Computed values

crystal; space group; system; functional; remark; result
XeF2/GaN(0001) with OH and H2O on the top-layer Ga atoms in a 3:1 ratio; -; associative (non-dissociative) adsorption at 0.95 nm⁻²; r2SCAN+rVV10; "the slab has an unscreened polarization field; the surface is metastable, as it has a lower form; at best metastable, as a reacted form is lower in r2SCAN+rVV10"; "net atoms-in-molecules (Bader) charge on the adsorbate -0.02 e; vacuum energy level shift on adsorption 0.04 eV"
zinc-blende indium(III) phosphide; -; complex formed by a P antisite on the In site and a P antisite on the In site (P_In–P_In), q = -1, S = 1/2, approximately C1 symmetry; HSE; this charge is never the stable one; "sum of In atomic spin populations 0.22 electrons; sum of P atomic spin populations 0.78 electrons"
Nb4N3; I4/mmm; Ga diffusion via vacancies, on the Nb sublattice, in a pair with one Nb vacancy; RPBE on r2SCAN geometries; not checked against measurements; impurity–vacancy binding energy (positive if attractive) 0.37 eV
amorphous Ga-Zn oxide (Ga:Zn = 5:1); -; "O atom (bonded to 3 Ga and 1 Zn; to 2 Ga and 1 Zn without the defect; 2.65 Å from the defect) at an O vacancy (charge 0; the missing O was bonded to 3 Ga; nearest metals Ga at 1.3 Å, Ga at 1.4 Å, Ga at 3.0 Å, Ga at 3.2 Å and Ga at 3.5 Å)"; r²SCAN; "not checked against measurements; a learned potential made the glass; includes a lasting rearrangement of the glass; with the core hole its sign may differ"; "O 1s BE shift (initial state only) vs. mean O BE of the defect-free film 0.49 eV; O 1s BE shift (initial state only, same atom, defective minus pristine) 1.03 eV"
pristine Cu(111); -; one impact of a neutral 5 eV O atom, at normal incidence, lateral offsets 0.71 Å and 1.90 Å from two Cu atoms at the top, surface at 0 K; r2SCAN molecular dynamics; "not checked against measurements; one trajectory, not a mean"; "relaxed depth of the retained O below the topmost host atom (negative if above) -1.3 Å; number of original slab bonds still broken between the remaining atoms after relaxation 0.00"
fivefold site of ScF3(100); -; ligand transfer F* + AlCl2(CH3) → Cl* + AlFCl(CH3), which hands Cl to a top Sc atom (originally bonded to 5 F), surface unit cell of 1.62 nm²; r2SCAN+rVV10; -; "zero-point energy contribution to the adsorption energy prior to reaction 0.06 eV; change in zero-point energy from the separated reactants to the separated products 0.01 eV"
bilayer of GaSe-type Ga2SSe (Se-Ga-Ga-S from the bottom) on HfS2 midway between AbC AbbA and AbC BccB stacking; -; stacking written from the bottom layer up, anion sites capitalized, lattice mismatch fully accommodated by strain; optB86b-vdW; "not checked against measurements; sensitive to the choice of valence shells"; "energy relative to AbC AbbA stacking 18.72 meV per unit cell; vertical distance between the nearest atomic planes of adjacent layers 3.215 Å"
α-quartz SiO2(0001) with 9.7 geminal silanols per nm²; -; reaction O-H* + InMe3 → O-InMe2* + CH4 (first ligand exchange), 1.44 nm² cell; RPBE//r2SCAN+rVV10; r2SCAN+rVV10 missed its lab check on barriers; "activation energy from the adsorbed state 0.45 eV; transition state energy with respect to the isolated reactants 0.80 eV; reverse barrier from the adsorbed products 1.85 eV; E_a,overall incl. desorption (largest energy increase from any state to a later one) 0.80 eV"
a-Ga-Zn-O (cation ratio Ga:Zn = 1:2); -; "O atom (bonded to 1 Ga and 2 Zn; 2.96 Å from the defect) at interstitial H (charge -1; as a hydroxyl; nearest metals Zn at 2.5 Å, Zn at 2.6 Å, Ga at 2.7 Å, Zn at 2.7 Å and Ga at 2.7 Å)"; HSE06 on r2SCAN geometries; "such values missed their lab check; a learned potential made the glass; metals trap two of the electrons, and in HSE06 such forms are almost never as stable as charge +1; includes a lasting rearrangement of the glass"; ¹⁷O QCC (C_Q) -3.95 MHz
amorphous In-Ga-Zn-O (In:Ga:Zn = 3:2:1); -; "In atom (bonded to 5 O; 2.53 Å from the defect) at interstitial H (charge +1; as a hydroxyl; nearest metals Ga at 2.4 Å, In at 2.5 Å, In at 2.8 Å, In at 2.9 Å and In at 3.0 Å)"; HSE06 on r2SCAN geometries; "such values missed their lab check, which had only other elements; a learned potential made the glass"; ¹¹⁵In nuclear quadrupole coupling constant (C_Q) -174 MHz
reaction Rh(hfac)(CO)2* → Rh(CO)2* + hfac* on Rh(111) precovered with 10.2 Si per nm²; -; 1.57 nm² cell, hfac: hexafluoroacetylacetonate; optB88-vdW//rev-vdW-DF2; "the same calculation in rev-vdW-DF2 missed its lab check on clean surfaces' barriers; it binds differently on the clean surface"; change in transition-state energy from the clean surface, with both energies relative to the gas -0.35 eV
ZnTe (F-43m) with Sb on 3.12% of the Te sites (5.6×10²⁰ cm⁻³); -; periodic array of neutral dopants, at the undoped r2SCAN+rVV10 lattice, no spin-orbit coupling; LAK on r2SCAN geometries; not checked against measurements; "band velocity at the Fermi surface normalized to the undoped band's (corrected for the dopant array's band folding) 0.98; unfolded-band spectral weight at k_F 73 %; Sb contribution to the band at the Fermi level 16 %; projected weight of the undoped band on the atom to be replaced, at the Fermi surface 2.6 %"
wurtzite aluminum nitride; -; vanadium on the Al site, charge +1, spin 1/2, about Cs symmetry, nucleus: Al with 4 N at 1.87 to 1.92 Å, 3.14 Å from the atom with the most spin, mean of 2 alike; r2SCAN on HSE06 geometries; sensitive to the k-mesh; "quadrupole coupling constant C_Q(²⁷Al) 4.03 MHz; ∫(ρ↑ − ρ↓) dV over the atom's Voronoi cell 0.004 electrons"
TaC; Fm-3m; Fe migration by the interstitial mechanism; r²SCAN; -; "q_Bader(Fe) at the transition state -0.01 e; magnetic moment of Fe at the transition state 0 μ_B; relaxation volume at the saddle point 17.1 Å^3; d_min(Fe-C) at the TS 1.81 Å; d_min(Fe-Ta) at the TS 2.00 Å"
MgZnO2; Pmc21; interstitial P, an ordered alloy, in the growth that favours it most, with chemical potentials relative to the elements of -1.41 eV for P; r2SCAN with HSE06 band edges; "a lower state may be missing; the host itself is unstable; the chemical potentials are unsure; an unsure finite-size correction; not checked against measurements"; "ΔE_f(q = +4) with the Fermi energy at the VBM -3.15 eV; ΔE_f(q = +3) with the Fermi energy at the VBM -2.14 eV"
clean (100)-oriented TiN surface; -; "surface Ti atom (bonded to H and 5 N, and to B of the adsorbate; 0.1 Å below the adsorbate-free surface's top heavy atom; one of 2 alike) beside intact adsorbed BH3, surface coverage 0.86 nm⁻²"; r2SCAN ΔSCF on r2SCAN+rVV10 geometries; "its lab check passed, but had no case like this; its calibration, in a metal, may not carry over"; Ti 2p3/2 core-level binding energy (CLBE, Fermi-level reference, aligned to one measured peak) 454.83 eV